r2SCAN gives a film with its surfaces parallel to the (101) planes of NiCuIn₄ (film thickness ~7 Å, {111}-oriented with respect to the parent cubic axes, Sn in place of the outermost In) a work function Φ of 4.44 eV.